Within PBEsol, triclinic As1 In2 P1 Se6 Te2 (P1) is found to have a vt (polycrystal) of 1.357 km/s and a θD from elastic constants of 146.9 K.